Formula & Space group & Case & Method & Remark & Result \\
\hline
cubic CdLa$_{4}$Ru & F$\bar{4}$3m, No. 216 & r2SCAN structure & r2SCAN+SOC + Boltzmann transport with a constant mean free path & the same calculation in r2SCAN missed its lab check & ordinary Hall coefficient for ω$_{cτ}$ ≪ 1 at 295 K (R$_{H}$ < 0 for electrons) -1.57 ×10⁻¹⁰ m³/C \\
Lu3Ir2Ge3 & Cmcm & r2SCAN structure, axes a < b < c & r2SCAN + Boltzmann transport with a constant relaxation time & this method missed its lab check on Hall coefficients for a constant mean free path; the mean Hall coefficient's sign depends on the scattering that is assumed; so anisotropic that a polycrystal's value can lie far from the mean & low-field Hall coefficient R$_{0}$ for H ∥ a at T = 295 K -3.85 ×10⁻¹⁰ m³/C; ordinary low-field Hall coefficient R$_{H}$ for B ∥ b at 295 K (negative for electrons) 3.05 ×10⁻¹⁰ m³/C; low-field ordinary Hall coeff. (295 K, B ∥ c, n-type negative) 6.21 ×10⁻¹⁰ m³/C; ordinary Hall coefficient R$_{0}$ in the weak-field limit at 295 K, averaged over directions (negative for electron-like carriers) 1.80 ×10⁻¹⁰ m³/C \\
tetragonal TeZr$_{3}$ & I$\bar{4}$, No. 82 & r2SCAN structure & r2SCAN+SOC + Boltzmann transport with a constant relaxation time & the same calculation in r2SCAN missed its lab check on Hall coefficients for a constant mean free path & low-field Hall coefficient R$_{0}$ for H ∥ a at T = 295 K -2.40 ×10⁻¹⁰ m³/C; low-field ordinary Hall coeff. (295 K, B ∥ c, n-type negative) 10.4 ×10⁻¹⁰ m³/C; ordinary Hall coefficient R$_{0}$ in the weak-field limit at 295 K, averaged over directions (negative for electron-like carriers) 1.88 ×10⁻¹⁰ m³/C \\
Chevrel-phase Mo$_{6}$NaSe$_{8}$ & - & r2SCAN structure & HSE06 + Boltzmann transport with a constant mean free path & the same calculation in r2SCAN missed its lab check & low-field Hall coefficient R$_{0}$ for H ∥ a at T = 295 K 17.0 ×10⁻¹⁰ m³/C; low-field ordinary Hall coeff. (295 K, B ∥ c, n-type negative) 12.0 ×10⁻¹⁰ m³/C; ordinary Hall coefficient R$_{0}$ in the weak-field limit at 295 K, averaged over directions (negative for electron-like carriers) 15.3 ×10⁻¹⁰ m³/C \\
tetragonal AsLaNiO & P4/nmm, No. 129 & r2SCAN structure & r2SCAN+SOC + Boltzmann transport with a constant mean free path & the same calculation in r2SCAN missed its lab check; the mean Hall coefficient's sign depends on the scattering that is assumed; so anisotropic that a polycrystal's value can lie far from the mean; numerically unsure, as it hardly conducts in one direction & low-field Hall coefficient R$_{0}$ for H ∥ a at T = 295 K 0.824 ×10⁻¹⁰ m³/C; low-field ordinary Hall coeff. (295 K, B ∥ c, n-type negative) -0.966 ×10⁻¹⁰ m³/C; ordinary Hall coefficient R$_{0}$ in the weak-field limit at 295 K, averaged over directions (negative for electron-like carriers) 0.228 ×10⁻¹⁰ m³/C \\
L21 AlNi$_{2}$Sc & - & r2SCAN structure & PBEsol + Boltzmann transport with a constant relaxation time & the same calculation in r2SCAN missed its lab check on Hall coefficients for a constant mean free path & ordinary Hall coefficient for ω$_{cτ}$ ≪ 1 at 295 K (R$_{H}$ < 0 for electrons) 0.821 ×10⁻¹⁰ m³/C \\
hexagonal NiPPd & P$\bar{6}$2m, No. 189 & r2SCAN structure & r2SCAN + Boltzmann transport with a constant relaxation time & this method missed its lab check on Hall coefficients for a constant mean free path; a component's sign depends on the scattering that is assumed & low-field Hall coefficient R$_{0}$ for H ∥ a at T = 295 K 1.78 ×10⁻¹⁰ m³/C; low-field ordinary Hall coeff. (295 K, B ∥ c, n-type negative) -1.08 ×10⁻¹⁰ m³/C; ordinary Hall coefficient R$_{0}$ in the weak-field limit at 295 K, averaged over directions (negative for electron-like carriers) 0.828 ×10⁻¹⁰ m³/C \\
orthorhombic CaCdPd & Pnma, No. 62 & r2SCAN structure, axes b < a < c & LAK + Boltzmann transport with a constant relaxation time & the same calculation in r2SCAN missed its lab check on Hall coefficients for a constant mean free path; a component's sign depends on the scattering that is assumed & low-field Hall coefficient R$_{0}$ for H ∥ a at T = 295 K -0.042 ×10⁻¹⁰ m³/C; ordinary low-field Hall coefficient R$_{H}$ for B ∥ b at 295 K (negative for electrons) -1.47 ×10⁻¹⁰ m³/C; low-field ordinary Hall coeff. (295 K, B ∥ c, n-type negative) -0.839 ×10⁻¹⁰ m³/C; ordinary Hall coefficient R$_{0}$ in the weak-field limit at 295 K, averaged over directions (negative for electron-like carriers) -0.784 ×10⁻¹⁰ m³/C \\
full-Heusler Pd$_{2}$ScSn & - & - & r2SCAN + Boltzmann transport with electron-phonon scattering & this method missed its lab check on Hall coefficients for a constant mean free path & ordinary Hall coefficient for ω$_{cτ}$ ≪ 1 at 295 K (R$_{H}$ < 0 for electrons) 8.73 ×10⁻¹⁰ m³/C; lattice-scattering-limited Hall mobility at 295 K 19 cm²/(V s) \\
orthorhombic Lu$_{2}$NiSn$_{6}$ & Cmmm, No. 65 & r2SCAN structure, axes a < c < b & HSE06 + Boltzmann transport with a constant relaxation time & the same calculation in r2SCAN missed its lab check on Hall coefficients for a constant mean free path; a component's sign depends on the scattering that is assumed; so anisotropic that a polycrystal's value can lie far from the mean & low-field Hall coefficient R$_{0}$ for H ∥ a at T = 295 K 1.84 ×10⁻¹⁰ m³/C; ordinary low-field Hall coefficient R$_{H}$ for B ∥ b at 295 K (negative for electrons) -0.131 ×10⁻¹⁰ m³/C; low-field ordinary Hall coeff. (295 K, B ∥ c, n-type negative) 0.143 ×10⁻¹⁰ m³/C; ordinary Hall coefficient R$_{0}$ in the weak-field limit at 295 K, averaged over directions (negative for electron-like carriers) 0.616 ×10⁻¹⁰ m³/C \\
TiNiSi-type AlPdY & - & r2SCAN structure, axes b < a < c & r2SCAN + Boltzmann transport with a constant mean free path & this method missed its lab check; a component's sign depends on the scattering that is assumed; the bands' parts of the mean Hall coefficient nearly cancel, so unequal scattering could change even its sign & low-field Hall coefficient R$_{0}$ for H ∥ a at T = 295 K -1.74 ×10⁻¹⁰ m³/C; ordinary low-field Hall coefficient R$_{H}$ for B ∥ b at 295 K (negative for electrons) -6.24 ×10⁻¹⁰ m³/C; low-field ordinary Hall coeff. (295 K, B ∥ c, n-type negative) 3.32 ×10⁻¹⁰ m³/C; ordinary Hall coefficient R$_{0}$ in the weak-field limit at 295 K, averaged over directions (negative for electron-like carriers) -1.55 ×10⁻¹⁰ m³/C \\
B32 InLi & - & r2SCAN structure & HSE06 + Boltzmann transport with a constant relaxation time & the same calculation in r2SCAN missed its lab check on Hall coefficients for a constant mean free path; the lattice has imaginary phonons at 295 K in one or more functionals; the mean Hall coefficient's sign depends on the scattering that is assumed & ordinary Hall coefficient for ω$_{cτ}$ ≪ 1 at 295 K (R$_{H}$ < 0 for electrons) 41.7 ×10⁻¹⁰ m³/C \\
cubic HfIr$_{3}$ & Pm$\bar{3}$m, No. 221 & r2SCAN structure & r2SCAN + Boltzmann transport with a constant mean free path & this method missed its lab check & ordinary Hall coefficient for ω$_{cτ}$ ≪ 1 at 295 K (R$_{H}$ < 0 for electrons) 1.78 ×10⁻¹⁰ m³/C \\
orthorhombic molybdenum nickel boride (Mo$_{2}$NiB$_{2}$) & Immm, No. 71 & r2SCAN structure, axes a < b < c & r2SCAN+SOC + Boltzmann transport with a constant mean free path & the same calculation in r2SCAN missed its lab check & low-field Hall coefficient R$_{0}$ for H ∥ a at T = 295 K 2.60 ×10⁻¹⁰ m³/C; ordinary low-field Hall coefficient R$_{H}$ for B ∥ b at 295 K (negative for electrons) -5.07 ×10⁻¹⁰ m³/C; low-field ordinary Hall coeff. (295 K, B ∥ c, n-type negative) 3.49 ×10⁻¹⁰ m³/C; ordinary Hall coefficient R$_{0}$ in the weak-field limit at 295 K, averaged over directions (negative for electron-like carriers) 0.339 ×10⁻¹⁰ m³/C \\
CrB-type strontium monogermanide & - & r2SCAN structure, axes c < a < b & PBEsol + Boltzmann transport with a constant mean free path & the same calculation in r2SCAN missed its lab check; so anisotropic that a polycrystal's value can lie far from the mean & low-field Hall coefficient R$_{0}$ for H ∥ a at T = 295 K -15.0 ×10⁻¹⁰ m³/C; ordinary low-field Hall coefficient R$_{H}$ for B ∥ b at 295 K (negative for electrons) 4.53 ×10⁻¹⁰ m³/C; low-field ordinary Hall coeff. (295 K, B ∥ c, n-type negative) -14.8 ×10⁻¹⁰ m³/C; ordinary Hall coefficient R$_{0}$ in the weak-field limit at 295 K, averaged over directions (negative for electron-like carriers) -8.42 ×10⁻¹⁰ m³/C \\
MoNi4 & I4/m & - & r2SCAN + Boltzmann transport with electron-phonon scattering & this method missed its lab check on Hall coefficients for a constant mean free path & low-field Hall coefficient R$_{0}$ for H ∥ a at T = 295 K 1.83 ×10⁻¹⁰ m³/C; low-field ordinary Hall coeff. (295 K, B ∥ c, n-type negative) 0.895 ×10⁻¹⁰ m³/C; ordinary Hall coefficient R$_{0}$ in the weak-field limit at 295 K, averaged over directions (negative for electron-like carriers) 1.52 ×10⁻¹⁰ m³/C; lattice-scattering-limited Hall mobility at 295 K based on averages over directions 4.6 cm²/(V s) \\
orthorhombic B$_{4}$FeSc & Pbam, No. 55 & r2SCAN structure, axes c < a < b & PBEsol + Boltzmann transport with a constant mean free path & the same calculation in r2SCAN missed its lab check; a component's sign depends on the scattering that is assumed & low-field Hall coefficient R$_{0}$ for H ∥ a at T = 295 K -3.87 ×10⁻¹⁰ m³/C; ordinary low-field Hall coefficient R$_{H}$ for B ∥ b at 295 K (negative for electrons) -1.29 ×10⁻¹⁰ m³/C; low-field ordinary Hall coeff. (295 K, B ∥ c, n-type negative) -4.86 ×10⁻¹⁰ m³/C; ordinary Hall coefficient R$_{0}$ in the weak-field limit at 295 K, averaged over directions (negative for electron-like carriers) -3.34 ×10⁻¹⁰ m³/C \\
cubic CaH$_{3}$Ni & Pm$\bar{3}$m, No. 221 & r2SCAN structure & HSE06 + Boltzmann transport with a constant relaxation time & the same calculation in r2SCAN missed its lab check on Hall coefficients for a constant mean free path & ordinary Hall coefficient for ω$_{cτ}$ ≪ 1 at 295 K (R$_{H}$ < 0 for electrons) 1.76 ×10⁻¹⁰ m³/C \\
rhombohedral B$_{6}$CaNi$_{12}$ & R$\bar{3}$m, No. 166 & r2SCAN structure & LAK + Boltzmann transport with a constant relaxation time & the same calculation in r2SCAN missed its lab check on Hall coefficients for a constant mean free path & low-field Hall coefficient R$_{0}$ for H ∥ a at T = 295 K -0.791 ×10⁻¹⁰ m³/C; low-field ordinary Hall coeff. (295 K, B ∥ c, n-type negative) 0.314 ×10⁻¹⁰ m³/C; ordinary Hall coefficient R$_{0}$ in the weak-field limit at 295 K, averaged over directions (negative for electron-like carriers) -0.423 ×10⁻¹⁰ m³/C \\
tetragonal silver antimony telluride (AgSbTe$_{2}$) & P4/mmm, No. 123 & r2SCAN structure & r2SCAN + Boltzmann transport with a constant relaxation time & this method missed its lab check on Hall coefficients for a constant mean free path; without dispersion, so weakly bound layers or chains may lie too far apart; the lattice has imaginary phonons at 295 K in one or more functionals; the mean Hall coefficient's sign depends on the scattering that is assumed; may not be converged & low-field Hall coefficient R$_{0}$ for H ∥ a at T = 295 K -1.35 ×10⁻¹⁰ m³/C; low-field ordinary Hall coeff. (295 K, B ∥ c, n-type negative) -1.14 ×10⁻¹⁰ m³/C; ordinary Hall coefficient R$_{0}$ in the weak-field limit at 295 K, averaged over directions (negative for electron-like carriers) -1.28 ×10⁻¹⁰ m³/C \\
tetragonal Ga$_{3}$Nb$_{5}$ & I4/mcm, No. 140 & r2SCAN structure & PBEsol + Boltzmann transport with a constant mean free path & the same calculation in r2SCAN missed its lab check; a component's sign depends on the scattering that is assumed; may not be converged; so anisotropic that a polycrystal's value can lie far from the mean & low-field Hall coefficient R$_{0}$ for H ∥ a at T = 295 K 0.418 ×10⁻¹⁰ m³/C; low-field ordinary Hall coeff. (295 K, B ∥ c, n-type negative) -2.46 ×10⁻¹⁰ m³/C; ordinary Hall coefficient R$_{0}$ in the weak-field limit at 295 K, averaged over directions (negative for electron-like carriers) -0.540 ×10⁻¹⁰ m³/C \\
orthorhombic LaPtSi$_{2}$ & Cmcm, No. 63 & r2SCAN structure, axes c < a < b & PBEsol + Boltzmann transport with a constant relaxation time & the same calculation in r2SCAN missed its lab check on Hall coefficients for a constant mean free path; so anisotropic that a polycrystal's value can lie far from the mean & low-field Hall coefficient R$_{0}$ for H ∥ a at T = 295 K 3.41 ×10⁻¹⁰ m³/C; ordinary low-field Hall coefficient R$_{H}$ for B ∥ b at 295 K (negative for electrons) 1.26 ×10⁻¹⁰ m³/C; low-field ordinary Hall coeff. (295 K, B ∥ c, n-type negative) 3.25 ×10⁻¹⁰ m³/C; ordinary Hall coefficient R$_{0}$ in the weak-field limit at 295 K, averaged over directions (negative for electron-like carriers) 2.64 ×10⁻¹⁰ m³/C \\
monoclinic Nb$_{2}$PdS$_{6}$ & C2/m, No. 12 & r2SCAN structure, axes b < c < a & LAK + Boltzmann transport with a constant mean free path & the same calculation in r2SCAN missed its lab check; without dispersion, so weakly bound layers or chains may lie too far apart; its Fermi surface is small, so slight doping could change this greatly; it has a gap, or nearly one, in some functional, so may be no metal; the mean Hall coefficient's sign depends on the scattering that is assumed; so anisotropic that a polycrystal's value can lie far from the mean; numerically unsure, as it hardly conducts in one direction & ordinary Hall coefficient R$_{0}$ in the weak-field limit at 295 K, averaged over directions (negative for electron-like carriers) 145 ×10⁻¹⁰ m³/C \\
SrIrGe3 & I4mm & r2SCAN structure & r2SCAN+SOC + Boltzmann transport with a constant mean free path & the same calculation in r2SCAN missed its lab check; the mean Hall coefficient's sign depends on the scattering that is assumed & low-field Hall coefficient R$_{0}$ for H ∥ a at T = 295 K -0.416 ×10⁻¹⁰ m³/C; low-field ordinary Hall coeff. (295 K, B ∥ c, n-type negative) 1.38 ×10⁻¹⁰ m³/C; ordinary Hall coefficient R$_{0}$ in the weak-field limit at 295 K, averaged over directions (negative for electron-like carriers) 0.181 ×10⁻¹⁰ m³/C \\